First-principles data

compound; symmetry; case; functional; remark; result
interstitial H atom near the interface of a Si₃N₄ layer on Si(001); -; 0.3 Å into Si, measured from interface 2, 1 N bonds (q = +1), 1 Si bonds (q = -1); DFT-HSE06; "one site in one model; this method missed its lab check"; "E_t − E_v (+1/-1), Si 0.59 eV; thermodynamic transition level (+1/-1), energy below the conduction band minimum of Si 0.54 eV; defect level (+1/-1) above E_V of a-Si₃N₄ 2.02 eV; energy from the +1/-1 transition level up to the amorphous Si₃N₄ CBM 2.43 eV"
α-quartz silica; -; interstitial sodium atom (Naᵢ), in the lowest-energy configuration along its migration path; DFT-PBEsol; not checked against measurements; "V_rel (q = +1, E_F = VBM) 15.1 Å3; relaxation volume in charge state +1 with the Fermi level at the conduction band minimum 27.6 Å3"
2H-molybdenum disulfide; P6₃/mmc; interstitial hydrogen atom (Hᵢ), 2H polytype, at the measured lattice, charge +1, C3v symmetry, local vibrational mode: the 2nd highest of 2, a bend or wag of H across its bond to S, 2-fold degenerate; DFT-PBEsol; -; harmonic vibrational frequency 504 cm⁻¹
Cu4 cluster on a (0001)-oriented α-Al₂O₃ substrate fluorinated to a surface density of 15.3 bridging F/nm²; -; lowest in energy among the heaped or upright isomers; r²SCAN+rVV10; -; "smallest Cu-Cu separation within the cluster 2.23 angstrom; nearest-neighbour distance to surface F 2.19 angstrom; total Bader charge of the cluster 0.06 e; μ_spin(cluster), Hirshfeld 0.0 Bohr magnetons; cluster/support interaction energy with the isolated cluster kept at its adsorbed geometry (positive for attraction) 0.54 eV"
monoclinic HfO2; P21/c; interstitial Ir, net spin 0 μB at charge +3 and 1 μB at charge +2; HISS + one-dimensional multiphonon theory with HSE06 coupling; "a lower electronic state was found; an unsure charge correction; the host also self-traps holes; the repulsion is overstated; such values missed their lab check badly, and real capture can be far faster"; direct multiphonon-emission cross section for valence-band hole capture at room temperature, q = +2 8.3e-20 cm²
zinc-blende InP; F-43m; interstitial Li; HSE06 + a hydrogenic model with r²SCAN's band mass; "a lower state may be missing; this method missed its lab check"; "(+/0) level relative to the valence band maximum 1.42 eV; donor ionization energy (+/0) 0.00 eV"
w-aluminum nitride; -; phosphorus on the aluminum site (P(Al)); DFT-HSE06; a charge may not be stable; lowest stable charge state -4 e
clean W(110) surface; -; "reaction MoCp2H2 → MoH(C5H5)2* + H* (MoCp2H2 = bis(cyclopentadienyl)dihydridomolybdenum) at a full inhibitor layer of bis(dimethylamino)dimethylsilane (bound by SiMe2(NMe2)2 → SiC4H12N* + C2H6N*; 1.3 per nm²), less one molecule per cell,, supercell area 1.48 nm², p_gas = 10 Pa"; transition-state theory on rev-vdW-DF2//r²SCAN+rVV10; "not checked against measurements; assumes that the H is carried off; with estimated vibrations"; "log₁₀ of the net reaction rate per surface site (s⁻¹) at 150 °C, side reactions ignored 4.2; log₁₀ of the net reaction rate per surface site (s⁻¹) at 250 °C, side reactions ignored 4.2; log₁₀ of the net reaction rate per surface site (s⁻¹) at 350 °C, side reactions ignored 4.1"